DFT results

formula & space group & method & remark & formation energy [eV/atom] \\
\hline
CrNi2Ag & P4/mmm & DFT-PBEsol & - & 0.14 \\
K4NaAg3O4 & No. 121 & DFT (r2SCAN) & - & -0.76 \\
CsRbLi2S2 & P4mm & SevenNet-l3i5 (machine-learned potential) & - & -1.19 \\
LaPtAs & P-6m2 & DFT-PBEsol & - & -1.30 \\
Lu3BiO4Br4 & No. 107 & rVV10 & - & -2.63 \\
PZT 50/50 (Pb2ZrTiO6) & No. 8 & DFT (r2SCAN) & - & -2.62 \\
Cd2SnSiAs4 & No. 82 & PBEsol+D3(BJ) & - & -0.03 \\
RhNiCuIn & No. 216 & hybrid DFT (HSE06) & - & -0.23 \\
Ga4P3As & R-3m & optB88-vdW & doubtful: it includes the strain energy of another functional's geometry & -0.02 \\
AuAlS2 & No. 15 & DFT (r2SCAN) & - & -0.84 \\
TiNbC2 & No. 166 & MS2 & doubtful: it includes the strain energy of another functional's geometry & -0.78 \\
Ba2ZnWSe6 & Fm-3m & DFT-PBEsol & - & -0.87 \\
CaZnLaAg & No. 99 & PET-OMat-S (machine-learned potential) & - & -0.30 \\
MoPAs & No. 12 & DFT-PBEsol & - & -0.47 \\
CsRb2AgF4 & No. 44 & DFT (LDA) & - & -2.34 \\
Ga4PAs2Sb & No. 160 & DFT-PBEsol & - & -0.25 \\